4H-SiC [P63mc], Si on C's site next to interstitial C, 4H polytype, charge +1, spin 1/2, on the quasi-cubic site of C, about Cs symmetry, nucleus: Si with 3 C at 1.85 to 1.87 Å and 1 Si at 2.18 Å, 2.93 Å from the atom with the most spin, mean of 2 alike
functional: DD-PBE0 on HSE06 geometries
remark: this charge is never the stable one; the isotropic part lacks core polarization
isotropic ²⁹Si hyperfine coupling a: -56.1 MHz
axial ²⁹Si hyperfine coupling b (A∥ = a + 2b): -6.31 MHz

β-silicon nitride [#176], carbon-on-nitrogen substitution complexed with a magnesium-on-silicon substitution (C_N–Mg_Si), charge 0, spin 1/2, on the N site with 3 Si at a mean 1.73 Å, about C1 symmetry, nucleus: Si with 3 N at 1.71 to 1.73 Å and 1 C at 1.91 Å, 1.91 Å from the atom with the most spin, the lower in isotropic coupling's size of 2 such
functional: DFT-HSE06
remark: the isotropic part lacks core polarization
isotropic ²⁹Si hyperfine coupling a: 16.2 MHz
axial ²⁹Si hyperfine coupling b (A∥ = a + 2b): -2.07 MHz

zincblende SiGe, silver-on-silicon substitution (Ag_Si), an ordered alloy, charge +1, spin 1, about Cs symmetry, nucleus: Si with 4 Ge at 2.40 Å, 10.05 Å from the atom with the most spin, mean of 2 alike
functional: r2SCAN on HSE06 geometries
remark: the isotropic part lacks core polarization
isotropic ²⁹Si hyperfine coupling a: -4.77 MHz
axial ²⁹Si hyperfine coupling b (A∥ = a + 2b): -1.22 MHz

silicon, substitutional indium complexed with substitutional selenium (In_Si–Se_Si), charge 0, spin 1/2, about C3v symmetry, nucleus: Si with 4 Si at 2.36 Å, 3.71 Å from the atom with the most spin, mean of 6 alike
functional: r2SCAN on HSE06 geometries
remark: probably depends on the cell's size; the isotropic part lacks core polarization
isotropic ²⁹Si hyperfine coupling a: -16.8 MHz
axial ²⁹Si hyperfine coupling b (A∥ = a + 2b): -0.91 MHz

sinoite (disilicon dinitride oxide), cobalt-on-silicon substitution (Co_Si), charge +1, spin 3, about C1 symmetry, nucleus: Si with 1 O at 1.61 Å and 3 N at 1.71 to 1.76 Å, 3.22 Å from the atom with the most spin, mean of 2 alike
functional: PBEsol on HSE06 geometries
remark: not a gapped ground state in this method; the isotropic part lacks core polarization
isotropic ²⁹Si hyperfine coupling a: 1.61 MHz
axial ²⁹Si hyperfine coupling b (A∥ = a + 2b): -0.43 MHz

hafnon (hafnium orthosilicate), silicon antisite on the hafnium site complexed with a hafnium vacancy (Si_Hf–V_Hf), charge 0, spin 1, about C1 symmetry, nucleus: Si with 4 O at 1.61 to 1.70 Å, 1.7 Å from the atom with the most spin
functional: r2SCAN on HSE06 geometries
remark: the isotropic part lacks core polarization
isotropic ²⁹Si hyperfine coupling a: 16.7 MHz
axial ²⁹Si hyperfine coupling b (A∥ = a + 2b): -0.47 MHz

ZrSiO4 [I41/amd], Al on Si's site next to P on Si's site, charge +1, spin 1/2, about Cs symmetry, nucleus: Si with 4 O at 1.63 Å, 3.32 Å from the atom with the most spin
functional: DD-PBE0 on HSE06 geometries
remark: the isotropic part lacks core polarization
isotropic ²⁹Si hyperfine coupling a: 1.37 MHz
axial ²⁹Si hyperfine coupling b (A∥ = a + 2b): -0.33 MHz

alpha-quartz silicon dioxide, boron-on-silicon substitution complexed with a zirconium-on-silicon substitution (B_Si–Zr_Si), charge 0, spin 1/2, about C1 symmetry, nucleus: Si with 4 O at 1.60 to 1.62 Å, 3.32 Å from the atom with the most spin
functional: r2SCAN on HSE06 geometries
remark: the isotropic part lacks core polarization
isotropic ²⁹Si hyperfine coupling a: 0.86 MHz
axial ²⁹Si hyperfine coupling b (A∥ = a + 2b): -0.31 MHz

monoclinic hafnia, silicon-on-hafnium substitution complexed with lithium at an interstitial site (Si_Hf–Li_i), charge 0, spin 1/2, about C1 symmetry, nucleus: Si with 3 O at 1.64 to 1.67 Å and 1 Li at 2.36 Å, part of the defect and with the most spin
functional: PBEsol on HSE06 geometries
remark: this charge is never the stable one; the isotropic part lacks core polarization
isotropic ²⁹Si hyperfine coupling a: -1230 MHz
axial ²⁹Si hyperfine coupling b (A∥ = a + 2b): -56.1 MHz